PBEsol+DMFT gives CrCu3 (space group Pm-3m) (remark: not the ground state) a largest lasting moment of a d shell in the paramagnet of 4.144 μB and a largest instantaneous moment of a d shell of 4.253 μB.
PBEsol+DMFT predicts that BaSrRuNbO6 (space group R-3m) (2 + 2 superlattice) has a largest lasting moment of a d shell in the paramagnet of 0.837 μB, a largest instantaneous moment of a d shell of 1.405 μB and a mass enhancement of the quasiparticles of 2.942.
PBEsol+DMFT predicts that CrFeIr2 (space group Pmm2) (1 + 1 superlattice) has a largest lasting moment of a d shell in the paramagnet of 0.464 μB, a largest instantaneous moment of a d shell of 2.022 μB and a mass enhancement of the quasiparticles of 1.376.
PBEsol+DMFT gives TiNi2Al2 (space group R3m) a largest lasting moment of a d shell in the paramagnet of 0.184 μB, a largest instantaneous moment of a d shell of 1.663 μB and a mass enhancement of the quasiparticles of 1.222.
PBEsol+DMFT predicts that HfVNi2Ge2 (space group Pmm2) (2 + 2 superlattice) has a largest lasting moment of a d shell in the paramagnet of 0.957 μB, a largest instantaneous moment of a d shell of 2.187 μB and a mass enhancement of the quasiparticles of 1.608.
PBEsol+DMFT gives MoCo3Pt4 (space group I4/mmm) a largest lasting moment of a d shell in the paramagnet of 1.490 μB, a largest instantaneous moment of a d shell of 1.860 μB and a mass enhancement of the quasiparticles of 3.233.
PBEsol+DMFT predicts that V6GaIr (space group Pm-3) (1 + 1 superlattice) has a largest lasting moment of a d shell in the paramagnet of 0.208 μB, a largest instantaneous moment of a d shell of 1.871 μB and a mass enhancement of the quasiparticles of 1.258.
PBEsol+DMFT gives Cu3Ni3Li2 (space group R-3m) (1 + 1 superlattice) a largest lasting moment of a d shell in the paramagnet of 0.216 μB, a largest instantaneous moment of a d shell of 0.973 μB and a mass enhancement of the quasiparticles of 1.800.
PBEsol+DMFT gives ordered Ta0.5Nb0.5Co2 (space group F-43m) (1 + 1 superlattice) a largest lasting moment of a d shell in the paramagnet of 0.230 μB, a largest instantaneous moment of a d shell of 1.746 μB and a mass enhancement of the quasiparticles of 1.373.
PBEsol+DMFT gives Hf4MnFe3 (space group P4/mmm) a largest lasting moment of a d shell in the paramagnet of 0.540 μB, a largest instantaneous moment of a d shell of 1.902 μB and a mass enhancement of the quasiparticles of 1.453.
PBEsol+DMFT predicts that TiCo (space group Pm-3m) has a largest lasting moment of a d shell in the paramagnet of 0.426 μB, a largest instantaneous moment of a d shell of 1.625 μB and a mass enhancement of the quasiparticles of 1.586.
PBEsol+DMFT gives Zn3Ir3Co2 (space group Pmmm) (1 + 1 superlattice) a largest lasting moment of a d shell in the paramagnet of 1.013 μB, a largest instantaneous moment of a d shell of 1.649 μB and a mass enhancement of the quasiparticles of 2.024.
PBEsol+DMFT gives CoAgCu4 (space group Amm2) (1 + 1 superlattice) a largest lasting moment of a d shell in the paramagnet of 1.125 μB, a largest instantaneous moment of a d shell of 1.645 μB and a mass enhancement of the quasiparticles of 2.844.
PBEsol+DMFT gives Co2PtGa3 (space group P4/mmm) a largest lasting moment of a d shell in the paramagnet of 0.107 μB, a largest instantaneous moment of a d shell of 1.361 μB and a mass enhancement of the quasiparticles of 1.286.
PBEsol+DMFT gives MgFePt2 (space group Pmmm) a largest lasting moment of a d shell in the paramagnet of 2.817 μB and a largest instantaneous moment of a d shell of 2.956 μB.
PBEsol+DMFT predicts that WRh2Co (space group Ama2) has a largest lasting moment of a d shell in the paramagnet of 0.377 μB, a largest instantaneous moment of a d shell of 1.525 μB and a mass enhancement of the quasiparticles of 1.425.
PBEsol+DMFT gives ordered Ta0.5Nb0.5S2 (space group R3m) (1 + 1 superlattice) a largest lasting moment of a d shell in the paramagnet of 0.144 μB, a largest instantaneous moment of a d shell of 1.671 μB and a mass enhancement of the quasiparticles of 1.045.
PBEsol+DMFT gives 1T-LiTiS2 (space group P-3m1) a largest lasting moment of a d shell in the paramagnet of 0.299 μB, a largest instantaneous moment of a d shell of 1.539 μB and a mass enhancement of the quasiparticles of 1.336.
PBEsol+DMFT gives TiAlB4 (space group P6/mmm) (2 + 2 superlattice) a largest lasting moment of a d shell in the paramagnet of 0.008 μB, a largest instantaneous moment of a d shell of 1.556 μB and a mass enhancement of the quasiparticles of 1.061.
PBEsol+DMFT predicts that tetragonal Mo2B has a largest lasting moment of a d shell in the paramagnet of 0.103 μB, a largest instantaneous moment of a d shell of 1.735 μB and a mass enhancement of the quasiparticles of 1.097.
PBEsol+DMFT gives NbVSe4 (space group R3m) (2 + 2 superlattice) a largest lasting moment of a d shell in the paramagnet of 0.679 μB, a largest instantaneous moment of a d shell of 1.950 μB and a mass enhancement of the quasiparticles of 1.488.
PBEsol+DMFT gives LaZrMn4 (space group F-43m) (1 + 1 superlattice) a largest lasting moment of a d shell in the paramagnet of 1.600 μB, a largest instantaneous moment of a d shell of 2.563 μB and a mass enhancement of the quasiparticles of 3.128.
PBEsol+DMFT gives NbSeS (space group C2/m) a largest lasting moment of a d shell in the paramagnet of 0.160 μB, a largest instantaneous moment of a d shell of 1.694 μB and a mass enhancement of the quasiparticles of 1.118.
PBEsol+DMFT gives CoPdB2 (space group P21/c) (2 + 2 superlattice) a largest lasting moment of a d shell in the paramagnet of 0.184 μB, a largest instantaneous moment of a d shell of 1.435 μB and a mass enhancement of the quasiparticles of 1.283.